Calculated properties

HLE17 run on tetragonal MnPd14Ga in P4/mmm, tetragonal, neutral H(i) center, 32 atoms per supercell finished: electronic density of states near the Fermi level (within about 0.4 eV) = 0.911 states/eV per atom, spin polarization near EF = -11.10 %, M_tot per cell = 11.91 μ_B, maximum atom-resolved spin moment = 4.375 μ_B
HSE12s run on tetragonal MgLa2Zn in P4/mmm, tetragonal, Hf(La) center, 1 of 16 replaced finished: electronic density of states near the Fermi level (within about 0.4 eV) = 0.817 states/eV per atom
optB88-vdW run on Nb2Mo2AlC3 in P63/mmc, Cd substituting for Al, 25% Cd finished: electronic density of states near the Fermi level (within about 0.4 eV) = 0.436 states/eV per atom
SG4 run on orthorhombic Cu3AsS2Se2 in Fmm2, orthorhombic, Sn(As) center, 1 of 4 replaced finished: electronic density of states near the Fermi level (within about 0.4 eV) = 0.379 states/eV per atom
rMS-RPBEl run on YCuIn5 in P4/mmm, neutral Cu-on-In antisite (12-fold site), 28-atom cell finished: electronic density of states near the Fermi level (within about 0.4 eV) = 0.426 states/eV per atom
vdW-DF-C09 run on triclinic La13Zn2 in P-1, triclinic finished: electronic density of states near the Fermi level (within about 0.4 eV) = 1.430 states/eV per atom
HSE run on triclinic Pd13B2 in P-1, triclinic, Pt(Pd) center (site 6 of 7), 1 of 26 replaced finished: electronic density of states near the Fermi level (within about 0.4 eV) = 0.608 states/eV per atom
HSE run on orthorhombic In2BiSe4 in Imma, orthorhombic, As(Se) center (next to 1 Bi and 3 In), 1 of 16 replaced finished: electronic density of states near the Fermi level (within about 0.4 eV) = 0.191 states/eV per atom
TM run on PdSe2 in Pa-3 finished: electronic density of states near the Fermi level (within about 0.4 eV) = 0.586 states/eV per atom
HSE run on monoclinic SrCa4Ag2 in P21/m, monoclinic, neutral V(Ag) center (next to 6 Ca and 3 Sr), 28 atoms per supercell finished: electronic density of states near the Fermi level (within about 0.4 eV) = 0.718 states/eV per atom
HSE run on Sc4S3 in Cmmm finished: electronic density of states near the Fermi level (within about 0.4 eV) = 0.422 states/eV per atom
HSE run on MAX-phase V2GaC, Zr(Ga) center, 1 of 8 replaced finished: electronic density of states near the Fermi level (within about 0.4 eV) = 0.406 states/eV per atom
rVV10 run on Mo3Re2S10 in Cm (remark: doubtful: the average over energy may be far from the value at the Fermi level itself, and can even change the other way) finished: electronic density of states near the Fermi level (within about 0.4 eV) = 0.433 states/eV per atom
HSE run on orthorhombic NbRh in Pmma, orthorhombic, Cu(Rh) center (site 1 of 2), 1 of 12 replaced finished: electronic density of states near the Fermi level (within about 0.4 eV) = 0.698 states/eV per atom
MS-B86bl run on Ti2TaNbC2 in P3m1, Hf substituting for Ta (site 1 of 2), 25% Hf finished: electronic density of states near the Fermi level (within about 0.4 eV) = 0.732 states/eV per atom
GFN1-xTB (tight binding) run on monoclinic W2ReMo2S6Se4 in Cm, monoclinic finished: electronic density of states near the Fermi level (within about 0.4 eV) = 0.288 states/eV per atom
r²SCAN run on Ta8RuAlC6 in P-6m2, Sc substituting for Ta (site 2 of 4), 3.12% Sc finished: electronic density of states near the Fermi level (within about 0.4 eV) = 0.319 states/eV per atom
r²SCAN run on tetragonal MnRh4NiGa2 in P4/mmm, tetragonal, neutral V(Ni) center, 32 atoms per supercell finished: electronic density of states near the Fermi level (within about 0.4 eV) = 0.604 states/eV per atom, spin polarization near EF = 21.26 %, M_tot per cell = 23.74 μ_B, maximum atom-resolved spin moment = 3.888 μ_B
r²SCAN+rVV10 run on hexagonal Nb4SnC2S in P-6m2, hexagonal finished: electronic density of states near the Fermi level (within about 0.4 eV) = 0.439 states/eV per atom
GGA-PBEsol run on PtCu5 in Cm, neutral Cu vacancy (site 4 of 5), 36-atom cell finished: electronic density of states near the Fermi level (within about 0.4 eV) = 0.405 states/eV per atom
r²SCAN+SOC run on trigonal Pd13Tl9 in P-3m1, trigonal, neutral V(Pd) center (site 4 of 4), 44 atoms per supercell finished: electronic density of states near the Fermi level (within about 0.4 eV) = 0.360 states/eV per atom
GGA-PBEsol run on LaMnIn5 in P4/mmm, neutral In vacancy (11-fold site), 28-atom cell finished: electronic density of states near the Fermi level (within about 0.4 eV) = 0.587 states/eV per atom, spin polarization near EF = -28.82 %, M_tot per cell = 11.31 μ_B, maximum atom-resolved spin moment = 3.280 μ_B
r²SCAN run on monoclinic MoAl4 in Cm, monoclinic, Zn(Al) center (site 1 of 7), 1 of 24 replaced finished: electronic density of states near the Fermi level (within about 0.4 eV) = 0.377 states/eV per atom
rev-vdW-DF2 run on trigonal Ti3Ta4SiC4 in P3m1, trigonal, neutral Ta(Ti) center (site 3 of 3), 48 atoms per supercell finished: electronic density of states near the Fermi level (within about 0.4 eV) = 0.499 states/eV per atom